Computed values

AgSbTe2 (space group Fd-3m) by HSE06 → theoretical band gap 0.00 eV [observed: AgSbTe2 (Fm-3m): band gap 0.01 eV (very narrow gap, indirect)]